Compound  Symmetry  System  Method  Bader charge of N (one atom 3.7 Å from the defect's centre) [e]  Bader charge of N (one atom 3.8 Å from the defect's centre) [e]  Bader charge of N (one atom 5.2 Å from the defect's centre) [e]
beta-Si3N4  P63/m  C on N's site next to C on Si's site, charge +3, on the N site with 3 Si at 1.73 to 1.74 Å  r²SCAN  -2.28  -2.31  -2.34